compound, space group, case, method, remark, isotropic hyperfine coupling A_iso of the ⁷³Ge nucleus [MHz], anisotropic ⁷³Ge hyperfine coupling constant b (A∥ = a + 2b) [MHz]
zinc-blende SiGe, #216, "germanium–silicon divacancy (VGe–VSi), an ordered alloy, charge -2, spin 1, about Cs symmetry, nucleus: Ge with 3 Si at 2.41 to 2.44 Å, 3.41 Å from the atom with the most spin", r²SCAN on HSE06 geometries, the isotropic part lacks core polarization, -105, -4.83